monoclinic B$_3$In$_4$P$_7$ (Cm), on the lattice of Ga4B3P7; PBE; calculated energy band gap 0.00 eV
CsCl-type MnHg (Pm-3m), +1.5% biaxial strain in the (111) plane; LDA; calculated energy band gap 0.00 eV [measured: unstrained MnHg (Pm-3m): band gap 0 eV (metallic, no gap)]
tetragonal GeN$_4$Sn$_2$Zn (I$\bar{4}$); CHGNet 0.3.0 (machine-learned potential); average volume per atom 14.2 Å³/atom
tetragonal CIn$_2$Mn$_6$N (P4/mmm); LDA (remark: doubtful: it includes the strain energy of another functional's geometry); ΔH$_f$ -0.16 eV/atom